Computed values

1. Co-Pt compound CoPt, (001) film, ~9 Å thick ({311} of the parent cubic lattice), outermost Pt replaced by Pd: PBEsol mean distance to the nearest neighbour 2.513 Å, height between the outermost atoms 7.378 Å, distance from a replaced site to the nearest atom of the rest of the film 2.525 Å
2. CoCuAl2 [Pmc21], (010) surface, 15.3 Å film: PBE mean distance to the nearest neighbour 2.456 Å, distance between the film's outermost nuclei 14.30 Å, shortest distance between two atoms 2.411 Å